Computed values

r2SCAN meta-GGA run on L21 Co2FeSi, substitutional Li impurity at the Si site (Li_Si), site fraction 1/8 finished: substitution energy = 1.1 eV
DFT (PBEsol) run on delta-strontium metasilicate, substitutional Na impurity at the Sr site (Na_Sr) (site 3 of 3), site fraction 1/6 finished: substitution energy = 5.0 eV
r2SCAN meta-GGA run on Cr5Al8 (R3m), substitutional Ga impurity at the Al site (Ga_Al) (next to 9 Al and 3 Cr), site fraction 1/16 (remark: doubtful: it includes the strain energy of another functional's geometry) finished: substitution energy = 0.4 eV
DFT-LDA run on 4Hb-tantalum disulphide, substitutional Pd impurity at the Ta site (Pd_Ta) (site 1 of 2), site fraction 1/12 (remark: doubtful: it includes the strain energy of another functional's geometry) finished: substitution energy = 3.2 eV
DFT (PBEsol) run on BaRh2GaAs (I4mm), substitutional Pb impurity at the As site (Pb_As), site fraction 1/5 finished: substitution energy = 1.7 eV
SOGGA run on FeAlGe (P42/mmc), substitutional Cu impurity at the Fe site (Cu_Fe), site fraction 1/8 (remark: doubtful: it includes the strain energy of another functional's geometry) finished: substitution energy = 0.9 eV
r2SCAN meta-GGA run on CaCo6As4 (P-6m2), substitutional Rh impurity at the Co site (Rh_Co) (11-fold site), site fraction 1/18 finished: substitution energy = -0.7 eV
DFT (PBEsol) run on NbPt6In (P4/mmm), substitutional Ta impurity at the Nb site (Ta_Nb), site fraction 1/4 finished: substitution energy = -0.3 eV
HSE06 hybrid DFT run on NiBiF5 (C2/c), substitutional Sn impurity at the Bi site (Sn_Bi), site fraction 1/4 (remark: not the ground state; doubtful: it includes the strain energy of another functional's geometry) finished: substitution energy = 0.9 eV
r2SCAN+rVV10 run on InGa3PAs3 (R3m), Cd substituting for In, 1 in 4 finished: substitution energy = 0.7 eV
HSE06 hybrid DFT run on ordered Si0.5Ge0.375Sn0.125 (Cmm2), substitutional B impurity at the Si site (B_Si) (next to 1 Ge, 2 Si and 1 Sn), site fraction 1/16 (remark: doubtful: it includes the strain energy of another functional's geometry) finished: substitution energy = 1.1 eV
HSE06 hybrid DFT run on yttrium hexaboride (YB6) (Pm-3m), substitutional Pt impurity at the Y site (Pt_Y), site fraction 1/4 (remark: doubtful: it includes the strain energy of another functional's geometry) finished: substitution energy = 4.5 eV
DFT-LDA run on CdZn3Se3Te (R3m), substitutional Ag impurity at the Cd site (Ag_Cd), site fraction 1/4 (remark: doubtful: it includes the strain energy of another functional's geometry) finished: substitution energy = 1.4 eV
r2SCAN meta-GGA run on Ba5V5O14 (P-3m1), substitutional C impurity at the O site (C_O) (2-fold site), site fraction 1/14 finished: substitution energy = 6.3 eV
PET-OMat-S (machine-learned potential) run on Ba2Au4Sn3Sb (C222), substitutional Li impurity at the Au site (Li_Au) (site 1 of 3), site fraction 1/12 finished: substitution energy = 0.0 eV
HSE06 hybrid DFT run on trirutile WV2O6, substitutional Pd impurity at the vanadium site (Pd_V), site fraction 1/8 (remark: doubtful: it includes the strain energy of another functional's geometry) finished: substitution energy = 7.1 eV
TPSS run on YSc2N3 (P-3m1), substitutional Zr impurity at the Sc site (Zr_Sc), site fraction 1/8 (remark: doubtful: it includes the strain energy of another functional's geometry) finished: substitution energy = -0.4 eV
DFT-LDA run on Ru3CoAl4 (P4/mmm), Pt substituting for Co, 1 in 4 (remark: doubtful: it includes the strain energy of another functional's geometry) finished: substitution energy = -1.1 eV
rev-vdW-DF2 run on BaIn2As2 (P2/m), substitutional Ge impurity at the As site (Ge_As) (site 2 of 4), site fraction 1/16 (remark: doubtful: it includes the strain energy of another functional's geometry) finished: substitution energy = 1.1 eV
BEEF-vdW run on RuBi2O6 (C2/m), substitutional Se impurity at the Bi site (Se_Bi) (8-fold site), site fraction 1/8 (remark: doubtful: it includes the strain energy of another functional's geometry) finished: substitution energy = 2.0 eV
MACE-MPA-0 (machine-learned potential) run on Au3Ag2In3 (C2/m), substitutional Mg impurity at the In site (Mg_In) (next to 4 Ag and 6 Au), site fraction 1/9 finished: substitution energy = -0.8 eV
SevenNet-l3i5 (machine-learned potential) run on ZrTi3Pt4Si4 (Pm), substitutional Mg impurity at the Ti site (Mg_Ti) (site 1 of 3), site fraction 1/6 finished: substitution energy = 0.9 eV
r2SCAN+D3(BJ)-ATM run on SrCaCu2As2 (P-3m1), substitutional Si impurity at the As site (Si_As), site fraction 1/8 finished: substitution energy = 1.5 eV
DFT (PBEsol) run on Ag3SbSe3 (R-3), substitutional P impurity at the Sb site (P_Sb), site fraction 1/4 finished: substitution energy = 1.1 eV
r2SCAN meta-GGA run on V2MoIr (Fm-3m), Zr substituting for V, 1 in 16 finished: substitution energy = 0.3 eV
HSE06 hybrid DFT run on Cd2HgSe2Te (Imm2), substitutional As impurity at the Te site (As_Te), site fraction 1/5 (remark: doubtful: it includes the strain energy of another functional's geometry) finished: substitution energy = 1.7 eV
r2SCAN+D3(BJ)-ATM run on Zn3Al2Sn3N8 (P-4), substitutional Ge impurity at the Al site (Ge_Al) (site 2 of 2), site fraction 1/4 finished: substitution energy = 2.9 eV
DFT (PBEsol) run on BC8 elemental silicon, substitutional Pd (Pd_Si), site fraction 1/64 finished: substitution energy = -0.3 eV
r2SCAN+D4 run on In3AlP3Sb (Pm), As substituting for Sb, 1 in 4 finished: substitution energy = -0.8 eV
DFT-LDA run on Ti4NiC2 (Cmcm), Fe substituting for Ni, 1 in 6 (remark: doubtful: it includes the strain energy of another functional's geometry) finished: substitution energy = 0.5 eV
r2SCAN meta-GGA run on Au4AgCu2 (Pbam), substitutional Pd impurity at the Au site (Pd_Au) (12-fold site), site fraction 1/16 finished: substitution energy = -0.2 eV
MACE-MPA-0 (machine-learned potential) run on HgZn2Te3 (Cc), Cu substituting for Zn (site 2 of 2), 1 in 12 finished: substitution energy = 0.7 eV